{"formula": "SnGeSi₂O₈", "sg": "Pm, No. 6", "xc": "rigid-ion Morse (force field)", "V/N [Å^3/atom]": 9.5}
{"formula": "Hf₃Si₂", "sg": "P4/mbm, No. 127", "xc": "GGA-PBEsol", "V/N [Å^3/atom]": 17.7}
{"formula": "KSbS₂", "sg": "C2/c, No. 15", "xc": "r2SCAN meta-GGA", "V/N [Å^3/atom]": 29.9}
{"formula": "AlBAs₂", "sg": "R3m, No. 160", "xc": "SevenNet-l3i5 (machine-learned potential)", "V/N [Å^3/atom]": 18.9}